CdHg<sub>3</sub>Zn<sub>2</sub>Te<sub>6</sub> in Pm, no. 6, neutral Hg vacancy defect (Vac<sub>Hg</sub>) (site 2 of 3), supercell size: 24 atoms
functional: r2SCAN meta-GGA
mean radial displacement of the defect's first coordination shell (positive outward): -0.250 Å
maximum atomic displacement in the host lattice: 0.270 Å

(11-20)-oriented Ti<sub>2</sub>Cr<sub>2</sub>C<sub>3</sub>N surface in R-3m, no. 166, slab thickness = 5.9 Å
functional: r2SCAN+rVV10
surface energy σ: 3.07 J m⁻²